Simulation summary

gas-phase reaction Ti(NMe2)3(OEt) → TiH(NMe2)3 + MeCHO by PBE0-D3(BJ) => absolute wavenumber of the transition state's imaginary normal mode 113 cm^-1, length of the C-H bond being cleaved at the first-order saddle point 2.150 Å, length of the Ti-O bond being cleaved at the first-order saddle point 2.746 Å, r‡(Ti···H), forming 1.772 Å
CHCHC* fragmentation step giving CHC* + CH* on an Ir(211) slab by rev-vdW-DF2 (remark: this method missed its lab check) => activation energy (Ea) relative to the adsorbed reactant state 1.40 eV
gas-phase abstraction Ru(PhEt)(chd) + H → Ru(cyclo[CH2CHCHCHCHCH])(PhEt) + H2, PhEt: ethylbenzene, chd: 1,3-cyclohexadiene by PBE0-D3(BJ)//ωB97X-D3(BJ) (remark: the same calculation in ωB97M-V missed its lab check on activation energies) => 298 K activation enthalpy for the doublet channel measured from the separated-reactant asymptote -2.1 kJ/mol
pair of neutral Ru and In atoms in vacuum, lowest electronic state found, head-on collision, by centre-of-mass energy by scalar-relativistic LDA (remark: not checked against measurements) => r_min(E = 1 eV) 1.908 Å, r_min(E = 3 eV) 1.834 Å, r_min(E = 10 eV) 1.673 Å, r_min(E = 30 eV) 1.460 Å, r_min(E = 100 eV) 1.191 Å, r_min(E = 300 eV) 0.939 Å
lithium- and indium-codoped wurtzite ZnO, with 16.7% and 16.7% of cation sites occupied, respectively, stress-free, one quasi-random Zn32Li8In8O48 cell by r2SCAN+rVV10 => mean in-plane Born effective charge of O (plane normal to c) -2.04 e, mean Z*∥(O), parallel to c -2.11 e
aqueous-phase scission of the gallium–phosphorus bond in Ga(OH)₂(H₂O)-PH₂ (a molecular model for GaP) by H₃PO₄, 3 further explicit waters, etchant at 1 mol/L, a path on which the metal first binds the new group by ωB97M-V/SMD//B3LYP-D4 (remark: this method missed its lab check; the metal has fewer neighbors than in many solids, so may react far more easily than its film; the metal may hold too few waters; ωB97M-V's barriers on metals are below measured ones) => maximum Gibbs energy rise from the reactants or any minimum to a later transition state at 25 °C 74.9 kJ/mol, log10 of the per-bond transition state theory rate in s⁻¹ at 25 °C in 1 M etchant -0.3
ruthenium metal (Ru) [Fm3̄m, cubic], Os_Ru at the ISF on the (111) plane by r2SCAN (VASP) (remark: not checked against measurements) => segregation energy at the site closest to the fault plane (negative = bound) -0.012 eV
amorphous SiO2 with 4.1 OH per nm², band of the Si-O stretch of OH bonded to Si (mixed with the motion of the slab's own bonds; bend of OH bonded to Si; the higher in wavenumber of 2 such; 3 modes per cell) at the reacting site after the step O-H* + O-MoCl4* → (O)2MoCl3* + HCl (earlier: MoCl5 binds at O-H and loses Cl as HCl), 1.5 nm² cell by r2SCAN+rVV10 (remark: one small patch, and a learned potential made the glass; the product may have lower forms) => mean internuclear distance r of the bonds taking part in the stretch 1.606 Å, axial component of the bond's Cartesian interatomic force constant 30.4 eV/Å², participation of the named motion in the band 55 %
elemental silicon (Si) [Fd3̄m, cubic], periodically ordered alloy containing 1 Bi_Si per 16 Si lattice sites, neutral Si15Bi cell of symmetry F-43m, in shear on (111) along [11-2], other stresses relaxed by r²SCAN => length of the most stretched Si–Bi bond at 0% shear strain 2.620 Å, length of the most stretched Si–Bi bond at 1.4% shear strain 2.622 Å, length of the most stretched Si–Bi bond at 3.5% shear strain 2.626 Å, length of the most stretched Si–Bi bond at 7% shear strain 2.630 Å, length of the most stretched Si–Bi bond at 10.5% shear strain 2.633 Å, length of the most stretched Si–Bi bond at 14% shear strain 2.638 Å
regular O atom (as a self-trapping site) near the interface of amorphous HfO2 on amorphous In3GaZn2O8, 6.2 Å into the amorphous HfO2 from interface 2, at a site bonded to 2 Hf by HISS (remark: one site in one model; a metastable level in HSE06; the same calculation in HSE06 missed its lab check) => (+2/+1) charge transition level above the a-In₃GaZn₂O₈ VBM 1.79 eV, (+1/0) charge transition level above the a-In₃GaZn₂O₈ VBM 1.19 eV
Ru atom dissolved interstitially in amorphous La₂O₃, charge +2, Fermi level at mid-gap, mean over cells' lowest sites by r2SCAN+rVV10 on r2SCAN geometries (remark: not checked against measurements; a learned potential made the glass; the glass settled further in some cells) => solution energy relative to bulk Ru 0.86 eV, solution energy (atomic Ru reference) -5.81 eV
solid Sb4O6 (SMILES [O]1[Sb]2[O][Sb]3[O][Sb]1[O][Sb]([O]2)[O]3), molecular crystal, space group Fd-3m, 2 formula units per primitive cell by r2SCAN-D4//rev-vdW-DF2 (remark: the same calculation in rev-vdW-DF2 missed its lab check on differences between like compounds) => ΔE_sub (static, no vibrations) 216.2 kJ/mol, enthalpy of sublimation at 298 K 212.9 kJ/mol, D4 contribution to ΔE_sub (static) 77.2 kJ/mol
amorphous solid Ta₃₀Ti₄₅N₂₅, melt-quenched by LDA on PBEsol geometries (remark: one sample is partly crystalline; a learned potential made the glass) => density of states at the Fermi level 0.74 states/(eV atom)
bare molybdenum(110), reaction C4H10O3P* → C4H9* + HO3P* at a full inhibitor layer of butylphosphonic acid (bound by BuPO3H2 → PC4H10O3* + ½ H2; 5.9 per nm²), 1.54 nm² cell by r2SCAN+rVV10 (remark: a structure isn't fully relaxed; other bonds change too) => P–C separation at the saddle point for the bond that breaks 2.56 Å, TS imaginary frequency (lower bound) 123 cm^-1
wurtzite beryllia [P6₃mc, hexagonal], Si interstitial by HSE (remark: a lower state may be missing; the host's gap may be too narrow; this method missed its lab check) => transition level ε(2-/-) measured from the VBM 7.14 eV, transition level ε(2-/-) measured down from the CBM 2.42 eV
gaseous SnCl(OH), name: chloro(hydroxo)tin by binary-encounter-Bethe (BEB) theory on Hartree-Fock orbitals with an ωB97M-V threshold (remark: not checked against measurements) => Maxwell-averaged electron ionisation rate coefficient ⟨σv⟩ at Te = 2 eV 2.1e-16 m³/s, Maxwell-averaged electron ionisation rate coefficient ⟨σv⟩ at Te = 3 eV 1.8e-15 m³/s, Maxwell-averaged electron ionisation rate coefficient ⟨σv⟩ at Te = 5 eV 1.2e-14 m³/s, Maxwell-averaged electron ionisation rate coefficient ⟨σv⟩ at Te = 10 eV 6.3e-14 m³/s
amorphous InGaZnO₄ with 6.9 OH/nm², MoO2Cl2 adsorbed on a full inhibitor layer of (dimethylamino)trimethylsilane (bound by SiMe3(NMe2) + H* → SiC3H9* + C2H7N; 3.4 per nm²), less one molecule per cell,, 1.16 nm² cell, gas at 10 Pa by transition-state theory on optB88-vdW//r2SCAN+rVV10 (remark: not checked against measurements; one patch of a glass that a learned potential made; the slab has a lower form; with estimated vibrations) => log10(θ) at adsorption-desorption equilibrium for the intact molecule, 400 °C, reactions ignored -3.6
amorphous In-Ga-Zn oxide (In:Ga:Zn = 10:1:1), O atom (bonded to 2 In and 2 Zn; 3.49 Å from the defect) at an O vacancy holding one H (charge +1; as H on metal; the missing O was bonded to 3 In and 1 Zn; nearest metals In at 2.1 Å, In at 2.2 Å, Zn at 2.4 Å, In at 2.8 Å and In at 3.4 Å) by LAK on r2SCAN geometries (remark: such values missed their lab check; a learned potential made the glass) => ¹⁷O quadrupolar coupling constant C_Q 1.80 MHz
bare tungsten(110), reaction Mo(NtBu)2(NMe2)2 → Mo(NtBu)2(NMe2)* + NMe2* (Mo(NtBu)2(NMe2)2 = bis(tert-butylimido)bis(dimethylamido)molybdenum) at a full inhibitor layer of aniline (bound by aniline → C6H6N* + ½ H2; 2.0 per nm²), 1.48 nm² cell by r2SCAN+rVV10 (remark: an unconfirmed saddle) => partial charge of the reacting Mo atom at the transition state from Bader analysis 1.88 e, partial charge of the reacting N atom at the transition state from Bader analysis -1.20 e
zincblende SiGe, Fe incorporated on the Si sublattice, an ordered alloy, net spin 5 μB at charge -1 and 4 μB at charge -2 by DD-r2SCAN (remark: such values missed their lab check) => structural relaxation energy of the q = -1 state from the atomic positions of the q = -2 state 0.04 eV, electron–phonon coupling strength (Huang–Rhys factor) in charge state -1, from the geometry of charge state -2 1.8, ħΩ (charge -1, -1/-2 configuration coordinate) 23 meV, structural relaxation energy of the q = -2 state from the atomic positions of the q = -1 state 0.04 eV, electron–phonon coupling strength (Huang–Rhys factor) in charge state -2, from the geometry of charge state -1 1.8, ħΩ (charge -2, -1/-2 configuration coordinate) 23 meV
single Ti atom adsorbed on clean GaN(101̄0) by HSE06+D3(BJ)//r2SCAN+rVV10 (remark: the same calculation in r2SCAN+rVV10 missed its lab check on metal adatoms; the adatom is metastable, as it's lower once it enters or rearranges the surface) => adatom adsorption energy, E_ads = E(slab+atom) − E(slab) − E(atom) -4.100 eV
O vacancy near the o-Hf₀.₅Zr₀.₅O₂(100)/a-SiO₂ interface, 1.8 Å into the amorphous SiO2 from interface 1, total charge 0, reaction: Si-Si + H2 → Si-H + H-Si by RPBE (remark: one path at one site in one model; not checked against measurements) => forward activation energy 2.45 eV
the reaction H2* + Br* → HBr* + H* on Si-terminated C49-TiSi2(021) (axes a < c < b) by harmonic transition-state theory on rev-vdW-DF2 (remark: this method missed its lab check on barriers) => log10 of the forward rate constant in s⁻¹ at 200 °C, per site at unit coverages -5.0, log10 of the forward rate constant in s⁻¹ at 300 °C, per site at unit coverages -2.5, log10 of the forward rate constant in s⁻¹ at 400 °C, per site at unit coverages -0.7, 300 °C reverse rate constant per site at unit coverages, log10(k/s⁻¹) 8.7
oxidation of the Ge–Si bond in the SiGe cluster model GeH(GeH₃)₂-SiH₃ by HO₂⁻ in water, 3 further explicit waters, etchant at 1 mol/L, multistep oxidation by ωB97M-V/SMD//B3LYP-D4 (remark: this method missed its lab check; the vibrations don't confirm a saddle) => ΔE_elec of the Ge–Si bond-breaking transition state TS2 vs. separated reactants -22.9 kJ/mol
an intermediate of the gas-phase ligand exchange Ga(CH3)3 + AlI3 → Ga(CH3)2I + Al(CH3)I2, singlet, with both the old and the new bonds by r2SCAN-D4//ωB97X-D3(BJ) (remark: not checked against measurements) => relative enthalpy ΔH at 298 K (isolated reactants taken as zero) -90.2 kJ/mol
pair of neutral K and Rh atoms in vacuum, lowest electronic state found, head-on collision, by centre-of-mass energy by scalar-relativistic Hartree-Fock (remark: not checked against measurements) => r_min(E = 3 eV) 2.016 Å, r_min(E = 10 eV) 1.609 Å, r_min(E = 30 eV) 1.325 Å, r_min(E = 100 eV) 1.036 Å, r_min(E = 300 eV) 0.807 Å, r_min(E = 1000 eV) 0.576 Å
tetragonal BaTiO3 [P4mm], H on O's site, on the 1b site with 2 Ti neighbours at a mean 2.05 Å, in the growth that favours it most, with chemical potentials relative to the elements of -0.71 eV for H and -5.39 eV for O by r2SCAN with HSE06 band edges (remark: the perfect host is probably unstable at 0 K; not checked against measurements) => defect formation energy ΔHD,q (q = +1, EF = EV) -3.40 eV, defect formation enthalpy with the Fermi energy at midgap -1.75 eV
Ir₃Sn₇ [Im3̄m, cubic], r2SCAN structure by r2SCAN + SOC => vF (Fermi-surface average) 3.62 ×10⁵ m/s
zirconium monosilicide (ZrSi) [Cmcm, orthorhombic], Si-site vacancy by r²SCAN (remark: not checked against measurements) => ΔVm (c axis) 0.1 Å3, Vineyard prefactor of the jump rate, c-axis hop 5.4 THz, modulus of the saddle-point imaginary phonon frequency for c-axis migration 4.8 THz
elementary step N(CH₃)₂* → CH₃NCH₂* + H* on β-Mo₂N(001) (Mo/N termination) by harmonic transition-state theory on optB88-vdW//rev-vdW-DF2 (remark: the same calculation in rev-vdW-DF2 missed its lab check on barriers) => log10(k1/s⁻¹), forward step, T = 200 °C 8.0, log10(k1/s⁻¹), forward step, T = 300 °C 8.8, log10(k1/s⁻¹), forward step, T = 400 °C 9.3, 300 °C reverse rate constant per site at unit coverages, log10(k/s⁻¹) 2.7
the aqueous cleavage of the Si-O bond of SiF3-OB(OH)3⁻ (a cluster model of borosilicate glass) by OH⁻, 3 further explicit waters, etchant at 1 mol/L, an alternative to the lowest path found, associative path by PBE0-D3(BJ)/SMD//B3LYP-D4 (remark: this method missed its lab check; continuum solvation is poor at so high a charge) => maximum Gibbs energy rise from the reactants or any minimum to a later transition state at 25 °C 59.4 kJ/mol
a-InGaZnO (In:Ga:Zn = 1:3:6), In atom (with a share of the trapped electrons; neighbours O at 2.09, 2.29, 2.37 and 2.52 Å; nearest metal Zn at 2.97 Å; 1.81 Å from the defect) at an O vacancy (charge 0; the missing O was bonded to 2 In, 1 Ga and 1 Zn; nearest metals Zn at 1.8 Å, In at 1.8 Å, Ga at 2.3 Å, In at 2.6 Å and Zn at 3.3 Å) by r²SCAN (remark: such values missed their lab check, which had only other elements; a learned potential made the glass; it may ionize in a larger cell) => ¹¹⁵In C_Q -334 MHz, quadrupolar asymmetry parameter ηQ 0.40